Formula; Symmetry; Case; Method; Remark; Result
Co6Ge2Si; P-62m; -; optB88-vdW; -; magnetic moment 0.58 μB/atom
(100) intermetallic CoPt2Cu4 surface; Immm; 5.3 Å film; DFT-r2SCAN; -; "average DOS within approximately ±0.2 eV of the Fermi level 0.438 states/eV per atom; spin polarization near EF -22.45 %; largest atomic spin magnetic moment 2.258 μ_B"
TiV2; P63/mmc; (10-10) surface, 8.7 Å film; DFT-PBEsol; -; average DOS within approximately ±0.2 eV of the Fermi level 1.508 states/eV per atom
silver indium telluride (AgInTe2); I-42d; Cd_In center, 1 in 8; DFT (LDA); doubtful: it includes the strain energy of another functional's geometry; substitutional energy 0.48 eV